First-principles data

## S2SnTe2W [Cm, monoclinic]
rVV10 results
calculated band gap: 0.00 eV